compound; space group; case; theory; result
MnAuZn₂; #119; (100) face, d_slab = 8.0 Å; r2SCAN; surface formation energy 1.25 J m⁻²
In6NP3As2; Pm; Sn substituting for In (site 2 of 6), 1 in 12; HSE06; calculated energy gap between occupied and unoccupied states 0.000 eV
Nb₂CrW₂; #12; -; r2SCAN; "mean density of states in a window of roughly ±0.4 eV centred on EF 0.595 states/eV per atom; enthalpy of mixing ΔH_mix from the C2/m end members Cr₃W₂ and Nb₃W₂ 21.32 meV/atom"
Ba₂GaSn₆; #225; (110) face, d_slab = 7.2 Å; HSE06; work function 3.34 eV